Task: estimate the r2SCAN result for Cs4AmO4 (space group C2/m).
Answer: net magnetic moment μ 0.56 μ_B/atom

Task: estimate the r²SCAN+U result for CaMoF5 (space group C2/c, #15).
Answer: net magnetic moment μ 0.43 μ_B/atom

Q: What does r2SCAN give for Sr2SF2 (space group P-3m1, #164)?
A: The theoretical min. direct gap is 3.93 eV.

Q: What does r2SCAN give for YMn6Sn4Ge2 (space group P6/mmm)?
A: The Y-site Vzz is -0.95 ×10²¹ V/m², the EFG asymmetry parameter η at the Y site is 0.05, the Mn-site Vzz is -3.68 ×10²¹ V/m², the EFG asymmetry parameter η at the Mn site is 0.66, the Mn quadrupolar coupling magnitude is 29.3 MHz and the highest Mn NQR frequency is 8.21 MHz.

Task: estimate the r2SCAN result for Ba3InGa2O8 (space group C2/m, #12).
Answer: valence band effective density of states Nv at 300 K 3.5e+20 per cm³, energy separation to the next valence band of the same spin 0.00 eV and magnitude of the VBM offset between spin channels 0.02 eV

Task: estimate the r2SCAN result for La2Pd2In3 (space group C2/m, #12).
Answer: La-site Vzz 8.67 ×10²¹ V/m², EFG asymmetry parameter η at the La site 0.63, La quadrupolar coupling magnitude 43.2 MHz, highest La NQR frequency 8.86 MHz, Pd-site Vzz 8.01 ×10²¹ V/m² and EFG asymmetry parameter η at the Pd site 0.62

Q: What does r2SCAN give for NbSnBi (space group Fddd, #70)?
A: The 450 nm reflectance is 56 %, the 550 nm reflectance is 54 %, the 633 nm reflectance is 55 % and the 650 nm reflectance is 55 %.

Q: What does r2SCAN give for Tl4Ca3F10 (space group I4/mmm, #139)?
A: The ΔE_hull is 50 meV per atom, the E_coh is 4.46 eV/atom, the density is 6.04 g/cm3 and the formation energy E_f calculated with spin–orbit coupling (SOC) is -3.036 eV/atom.

Q: What does r2SCAN give for the 121Sb Mössbauer effect in IrPd2Sb6 (space group P-31m, #162)?
A: The Sb Mössbauer isomer shift with respect to InSb is -0.74 mm/s, the e²qQ for Sb is -6.14 mm/s, the Sb-site Vzz is 14.0 ×10²¹ V/m² and the EFG asymmetry parameter η at the Sb site is 0.49.

Task: estimate the r²SCAN+rVV10 result for TlPuSe2 (space group P63/mmc).
Answer: electron effective mass in the ab plane 5.9 m0

Q: What does r2SCAN give for blue gold (AuIn2)?
A: The imaginary part of the dielectric constant due to interband transitions at 3 eV is 6.7 and the imaginary part of the dielectric constant due to interband transitions at 5 eV is 3.2.

Q: What does r²SCAN+U give for Tl2UPuBr8 (space group P2/m, #10)?
A: The NN Pu–Br separation is 2.82 Å, the NN U–Br separation is 2.87 Å and the NN Tl–Br separation is 3.25 Å.

Task: estimate the r²SCAN+rVV10 result for AgSe2O5 (space group C2/c, #15).
Answer: elastic modulus c11 57.1 GPa, elastic modulus c12 17.7 GPa, elastic modulus c13 9.8 GPa, elastic modulus c22 47.3 GPa, elastic modulus c23 21.5 GPa and elastic modulus c33 42.8 GPa

Q: What does HSE06 give for C5A3 (Ca5Al6O14)?
A: The theoretical min. direct gap is 6.00 eV and the bandgap calculated with spin–orbit coupling (SOC) is 5.99 eV.

Q: What does r2SCAN give for Rh4ZnAl5 (space group P4/mmm, #123)?
A: The G-modulus is 85.3 GPa, the modulus of elasticity is 221 GPa, the Poisson's ratio σ is 0.29, the density is 7.53 g/cm3, the bulk modulus −V(∂P/∂V) is 177 GPa and the Ranganathan–Ostoja-Starzewski anisotropy index is 0.35.

Task: estimate the r²SCAN shifted to the HSE06 gap result for Li2NpMoO6 (space group R3, #146).
Answer: RI (long-wavelength limit) 2.39, optical dielectric constant 5.71, optical constant n at 589 nm 2.68, birefringence Δn at long wavelengths 0.036, birefringence Δn at 589 nm 0.077 and threshold energy for direct absorption of 1 per micrometer 2.42 eV